Simulation summary

the reactant complex of the gas-phase ligand exchange MoOF4 + SiH(CH3)3 → MoH(O)F3 + SiF(CH3)3 (singlet) was studied in r2SCAN-D4//ωB97X-D3(BJ) (remark: not checked against measurements), where its enthalpy minus the summed enthalpies of the isolated reactants, all at 298 K equals -32.4 kJ mol⁻¹.